Simulation summary

[DFT (LDA)] hexagonal Au7Al3 (space group No. 186), indium-for-aluminum substitution, 1 out of 12 (remark: doubtful: it includes the strain energy of another functional's geometry): substitutional energy = 0.64 eV
[DFT-r2SCAN] La2Pd2Ge, thin film exposing the (100) face, roughly 11 angstroms thick, using the ordered phase's crystallographic axes: density of states within about 0.2 eV of the Fermi energy = 0.508 states/eV per atom